Computed values

1. GaB3P4 in P-43m: DFT-PBEsol (remark: doubtful: the gap is so narrow that the bands may be inverted) effective mass of electrons 0.23 m₀
2. beta-GaS in P63/mmc: DFT (LDA) effective mass of electrons 0.17 m₀
3. Na2Li4MnCl8 in I4/mmm: r²SCAN+rVV10 (remark: doubtful) effective mass of electrons 4.27 m₀
4. LaLuTa₂O₈ in #3: DFT-PBEsol effective mass of electrons 1.82 m₀
5. SnSb₂Te₄ in #166: r²SCAN+rVV10 effective mass of electrons 0.10 m₀
6. Ti₂CO₂ in #119, atomically thin sheet, 1 layer: GLLB-SC effective mass of electrons 0.50 m₀
7. Sb₄Se₃Te₃ in #6: DFT (LDA) effective mass of electrons 0.25 m₀
8. NaLiTa₂O₆ in #146: DFT (LDA) effective mass of electrons 2.36 m₀
9. Cs₂AgInCl₂F₄ in #139: DFT-r2SCAN effective mass of electrons 0.45 m₀
10. WMoS₄ in #8, atomically thin sheet, 1 layer: r²SCAN+D3(BJ) effective mass of electrons 0.38 m₀
11. SnGeSi14 in Amm2: TPSS (remark: doubtful) effective mass of electrons 0.30 m₀
12. SrCaAu₄O₈ in #82: WC effective mass of electrons 2.10 m₀